Computed values

With DFT-PBE, we obtain for NiMnCs2I6 in P-3m1 a largest spin moment on one atom of 4.302 μB.
With DFT-PBEsol, we obtain for neutral V_{Na} (3-fold site) in Na6PBi in P-6m2 (24-atom cell) a mean outward shift of the defect site's first shell of neighbours of -0.137 Å and a largest shift of a host atom of 0.235 Å.
Calculations on Hf5CPN3 in Cm with DFT-PBE yield a volume of 13.1 Å³/atom.
As measured, MgO (Fm-3m) has an ionisation energy of 9.1 eV (UPS). Calculations on the (001) surface plane of rocksalt magnesium oxide (6.3 Å film) with PW91 yield an ionization energy of 5.28 eV.
With DFT-PBEsol, we obtain for the (110) surface of Mn2ZnAl in P4/mmm (3.8 Å film) a density of states within about 0.2 eV of the Fermi level of 1.017 states/eV per atom, a spin polarisation near the Fermi level of -51.51 % and a largest spin moment on one atom of 3.247 μB.
With DFT-PBEsol, we obtain for Pd3Cs2S4 in Fmmm an energy of formation of -0.81 eV/atom.
With r2SCAN+rVV10, we obtain for a two-dimensional (2D) nanosheet of indium monotelluride in R3m (1 layer) an ionization energy of 5.74 eV.
With DFT-PBEsol, we obtain for the (010) surface plane of Ga3P2As in Cm (5.8 Å film) a theoretical band gap of 0.29 eV.
With optB86b-vdW, we obtain for a neutral Sr-on-Ti antisite in cubic SrTiO3 in Pm-3m (40-atom cell) (remark: doubtful) a net spin moment of the cell of 0.195 μB and a largest spin moment on one atom of 0.024 μB.
With PET-OMat-S+D3(BJ) (machine-learned potential), we obtain for ordered MgSe0.75Te0.25 in Cm a volume of 27.5 Å³/atom.
With DFT-r2SCAN, we obtain for a vanadium dopant on a Ta site in Nb3TaC3 in R3m (1 in 4) a substitution energy of 0.41 eV.
With optB86b-vdW, we obtain for Pb_{Sc} in Sc2PCl3 in P4/mmm (1 in 8) (remark: doubtful) a density of states within about 0.4 eV of the Fermi level of 0.327 states/eV per atom.